Task: estimate the WC result for a (100) slab of B19 TiPt (space group Pmma) (4.6-Å-thick slab) (remark: doubtful: it includes the strain energy of another functional's geometry).
Answer: surface energy γ 2.01 J/m^2

Task: estimate the GGA-PBE result for a (10-10) slab of Ag2In3 (space group P-3m1) (12.4-Å-thick slab).
Answer: surface energy γ 0.56 J/m^2

Task: estimate the GGA-PBE result for the (11-20) surface of InGaAlN3 (space group P3m1) (8.2 Å film).
Answer: average distance from each atom to its closest neighbor 1.927 Å, slab thickness d between the centres of the outermost atoms 7.134 Å and separation of the closest pair of atoms 1.817 Å

Task: estimate the revPBE result for a (110) slab of sphalerite-type cadmium selenide (13.2-Å-thick slab) (remark: doubtful: it includes the strain energy of another functional's geometry).
Answer: surface energy γ 0.20 J/m^2

Q: What does GGA-PBEsol give for the Pb(In) defect (next to 3 As and 1 P) in ordered InP0.4As0.6 (space group Cm) (substitution level 1/15) (remark: doubtful: it includes the strain energy of another functional's geometry)?
A: The substitutional energy is 1.24 eV.

Task: estimate the GGA-PBE result for the In(Ag) defect in NiAg (space group R-3m) (substitution level 1/16) (remark: doubtful).
Answer: DOS within ~0.4 eV of E_F 1.017 states/eV per atom, spin polarisation in the vicinity of the Fermi level -8.22 % and total spin magnetic moment of the cell 0.941 μ_B

Task: estimate the GGA-PBE result for the neutral V(Si) defect (site 1 of 2) in ordered Ge0.5Si2.5N4 (space group I-4) (28-atom host supercell, chemical potentials taken from the elemental phases).
Answer: E_f 10.12 eV

Q: What does GGA-PBE give for a slab cut parallel to the (110) plane of mercuric telluride (HgTe) (thickness ~12 Å, Se replacing the outermost Te atoms)?
A: The ionization potential is 5.03 eV.